CsTlSnSe₃ (space group P-1, triclinic) was studied in r²SCAN+rVV10, where its magnetic moment equals 0.0 μB/atom.
NaMoSi₂O₆ (space group C2/c, monoclinic) was studied in r²SCAN, where its formation energy equals -2.6 eV/atom.
CsSrF₃ (space group Pm-3m, cubic) was studied in HSE, where its calculated least direct gap equals 8.31 eV, its density equals 4.19 g/cm³ and its energy above competing phases equals 6 meV/atom.
TlLu₃Sc₄O₁₂ (space group Pm, monoclinic) was studied in HSE, where its calculated band gap equals 3.9 eV.
Within r²SCAN, Tl₇CuF₉ (space group C2/m, monoclinic) is found to have a largest atomic moment of 0.69 μB, a magnetisation of 0.00 T and a lead of parallel spins over the best other order of -89.1 meV per magnetic atom.
ThCr2Si2-type BaRu₂As₂ was studied in r²SCAN, where its bulk modulus equals 85 GPa.
Within HSE, TlAuTe₄ (space group P2/c, monoclinic) is found to have a calculated band gap of 0.0 eV.
Li2HfTeO6 (space group R3) was studied in HSE, where its formation energy equals -2.2 eV/atom.
Sr4Fe4O11 (space group Pmmm) was studied in r²SCAN, where its formation energy equals -2.3 eV/atom.
Within r²SCAN, CrVBO₄ (space group Pnma, orthorhombic) is found to have a density of 4.67 g/cm³, an energy above competing phases of 32 meV/atom and a cohesive energy of 6.13 eV/atom.
Within r²SCAN+rVV10, RhSbSe2S (space group Pnma) is found to have a magnetic moment of 0.0 μB/atom.
Within r²SCAN+U, melilite-type La₂Be₂GeO₇ (no spin) is found to have a formation energy of -3.2 eV/atom.
Within r²SCAN+U, K₂FeVO₅ (space group P2₁, monoclinic) is found to have a density of 2.67 g/cm³ and an energy above competing phases of 37 meV/atom.
Cs₂PdBr₅ (space group P4/mmm, tetragonal) was studied in HSEsol, where its magnetic moment equals 0.0 μB/atom.
Within HSE, Li2BeSiO4 (space group I-4) is found to have a calculated least direct gap of 8.49 eV.
Within r²SCAN+rVV10, Cu₃BrCl₂ (space group Cmc2₁, orthorhombic) is found to have a volume of 20 Å³/atom.
Bi2Ge2AsTe5 (space group R-3m) was studied in r²SCAN+D4, where its density equals 7.10 g/cm³, its energy above competing phases equals 64 meV/atom and its states at Fermi level equals 0.04 per eV per atom.
Within r²SCAN, tetragonal SrC2 (space group I4/mmm) is found to have a formation energy of -0.1 eV/atom. In experiments on it, the formation enthalpy is -84.5 kJ/mol (tetragonal, 298 K).
Sr₄CoO₅ (space group Pmmm, orthorhombic) was studied in r²SCAN, where its largest atomic moment equals 2.33 μB, its magnetisation equals 0.00 T and its lead of parallel spins over the best other order equals -23 meV per magnetic atom.
Within r²SCAN, Rb₂Ni(PO₄)(OH) (space group Cc, monoclinic) (remark: the magnetic order is undecided) is found to have a largest atomic moment of 1.62 μB, a magnetisation of 0.15 T and a lead of parallel spins over the best other order of 0.0 meV per magnetic atom.
Within r²SCAN, B2 RhZn is found to have a volume of 13 Å³/atom.
M-YNbO₄ was studied in HSE, where its calculated least direct gap equals 5.44 eV and its density equals 5.56 g/cm³. Experiment gives YNbO4 (C2/c) an optical gap of 4.3 eV (luminescence excitation spectrum) and a density of 5.57 g/cm³ (β-fergusonite, calculated from cell).
half-Heusler VRuSb (space group F-43m, cubic) was studied in r²SCAN, where its density equals 8.39 g/cm³, its energy above competing phases equals 14 meV/atom and its cohesive energy equals 4.82 eV/atom.
Within r²SCAN, TiNF (space group P4/nmm) is found to have a density of 3.83 g/cm³ and a cohesive energy of 5.95 eV/atom.
RbAs (space group P3₁21, trigonal) was studied in HSEsol, where its magnetic moment equals 0.0 μB/atom.
K₂Si₅S₁₁ (space group P1, triclinic) was studied in r²SCAN, where its formation energy equals -0.9 eV/atom.
BaPd₂Sb₂ (space group I4/mmm, tetragonal) was studied in r²SCAN, where its density equals 7.89 g/cm³, its energy above competing phases equals 8 meV/atom, its cohesive energy equals 3.92 eV/atom and its states at Fermi level equals 0.39 per eV per atom.
Within r²SCAN, Cs3AuS2 (space group R-3c) is found to have a volume of 41 Å³/atom.
Within r²SCAN, ScCo₃B₂ (space group P6/mmm, hexagonal) (no spin) is found to have a density of 6.72 g/cm³, a cohesive energy of 5.55 eV/atom and a states at Fermi level of 0.51 per eV per atom.
LuAgOSe (space group Ibca, orthorhombic) was studied in r²SCAN+rVV10, where its formation energy equals -2.1 eV/atom.
Within r²SCAN, TiMnSi (space group Pnma, orthorhombic) is found to have a density of 5.12 g/cm³, an energy above competing phases of 13 meV/atom, a cohesive energy of 4.85 eV/atom and a states at Fermi level of 0.21 per eV per atom.
Within PBEsol+U+V (U and V by linear response), Mn₄AsBr₅ (space group Cm, monoclinic) (element: Mn) is found to have a largest moment of an atom by PBEsol+U+V of 4.43 μB.